First-principles data

crystal & space group & case & functional & remark & result & expt. \\
\hline
InLuO3(100) slab & C2/m & slab thickness = 11.7 Å & PBE+D4 & - & theoretical direct gap E_g,dir 2.030 eV & - \\
L10 FePt & P4/mmm & (110) surface, 9.5 Å film & DFT (PBEsol) & - & surface energy 2.5 J/m² & - \\
face-centered cubic Rh & - & - & DFT (PBE) & - & lattice parameter along the a axis 3.833 Å & a = 3.804 Å (fcc, 298 K) \\
InSe & - & 2D sheet & PBE+D3 & - & valence band maximum below the vacuum level 5.9 eV & - \\
ordered BaZr0.5Ti0.5O3 & P4mm & substitutional La impurity at the Zr site (LaZr), substitution level 1/4 & PET-OMat-S (machine-learned potential) & - & substitution energy 3.1 eV & - \\
SnTiS2Se2 & P2/m & 2D sheet, 1 monolayer & MS2 & - & electronic density of states near the Fermi level (within about 0.2 eV) 0.174 states/eV per atom & - \\
ordered PtSe0.25S1.75 & P3m1 & 2D sheet, 1 monolayer & DFT-LDA & - & theoretical direct gap E_g,dir 1.847 eV & - \\
WTaN2(11-20) slab & P3m1 & slab thickness = 6.1 Å & DFT (PBEsol) & - & vacuum work function 3.9 eV & - \\
InSc2Y2N5(110) slab & I4mm & slab thickness = 7.0 Å & MACE-MPA-0+D3(BJ) (machine-learned potential) & - & surface energy 1.4 J/m² & - \\
MoTi3N2 & Imm2 & neutral B interstitial defect (B_{i}), biaxial ε_∥ = -3% on (001) ≡ {001}_tet, 30 atoms/cell, μ_i from the pure elements & PET-MAD-S 1.6 (machine-learned potential) & - & formation energy -0.4 eV & - \\
Ga4TeS3 & - & sheet & HSE06@PBE & doubtful & valence band maximum below the vacuum level 6.0 eV & - \\
SnPt2S6 & C2/m & - & rev-vdW-DF2 & doubtful & electron effective mass m* 0.49 mₑ & - \\
monoclinic TaBiBa2O6(010) slab & - & slab thickness = 6.1 Å & SevenNet-0 (machine-learned potential) & - & surface energy 0.5 J/m² & - \\
GaAlO3 & R3m & neutral Al vacancy (6-fold site), 40-atom cell, from the pure elements & PET-OMat-S (machine-learned potential) & - & formation energy 10.5 eV & - \\
B20 CoGe & P213 & In substituting for Ge, 1 in 16 & DFT (PBEsol) & doubtful & total magnetic moment per cell 0.463 μB; highest spin magnetic moment among all atomic sites 0.043 μB & - \\
HfSSe & P3m1 & - & DFT-LDA & - & theoretical E_gap 0.3 eV & - \\
stage-1 LiC6 & - & neutral O interstitial defect (O_{i}), cell size N_atoms = 42 & r2SCAN+D4 & doubtful & electronic density of states near the Fermi level (within about 0.4 eV) 0.137 states/eV per atom & - \\
Cu2SnS3 & Cc & (010) surface, 5.7 Å film & HSE06 hybrid DFT & - & conduction band minimum below the vacuum level 4.8 eV & - \\
NbTa2C3(10-10) slab & P-3m1 & slab thickness = 10.9 Å & rev-vdW-DF2 & - & vacuum work function 4.6 eV & - \\
Hg2La(11-20) slab & P6/mmm & slab thickness = 7.5 Å & PET-MAD-S 1.6 (machine-learned potential) & - & surface energy 0.8 J/m² & - \\
BiSb5Te9 & Cm & sheet, 2 layers & PBE+D3(BJ) & - & electron effective mass m* 0.09 mₑ & - \\
ordered Hf1.5Ti0.5CN(110) slab & P4mm & slab thickness = 11.4 Å & DFT (PBEsol) & - & vacuum work function 3.1 eV & - \\
Si4CGe3 & Cm & - & DFT (PBEsol) & - & electronic density of states near the Fermi level (within about 0.2 eV) 0.083 states/eV per atom & - \\
Ge5Si9 & R3m & substitutional As impurity at the Ge site (AsGe) (site 1 of 5), substitution level 1/15 & PET-OMAD-S (machine-learned potential) & - & substitution energy 0.4 eV & - \\